O-vacancy defect near the interface of an amorphous Al₂O₃ film on amorphous InGaZn₄O₇, 2.2 Å deep in the a-InGaZn₄O₇ layer measured from interface 1, bonded to 4 Zn | HSE06 hybrid DFT (remark: one site in one model; the glass itself may hold the carrier; a lower structure may be missing; this method missed its lab check) | transition level above valence band of amorphous InGaZn4O7 (+2/0) 1.93 eV | transition level below conduction band of amorphous InGaZn4O7 (+2/0) 0.55 eV | transition level above valence band of amorphous Al2O3 (+2/0) 1.72 eV | transition level below conduction band of amorphous Al2O3 (+2/0) 3.72 eV
the reaction Mo(NH)F2* → Mo(NH)F* + F* on Mo/N-terminated β-Mo2N(001) | harmonic transition-state theory on RPBE//rev-vdW-DF2 | log10 of the forward rate constant in s⁻¹ (200 °C) 6.9 | log10 of the forward rate constant in s⁻¹ (300 °C) 7.9 | log10 of the forward rate constant in s⁻¹ (400 °C) 8.7 | log10 of the backward rate constant in s⁻¹ (300 °C, per site at unit coverages) 7.6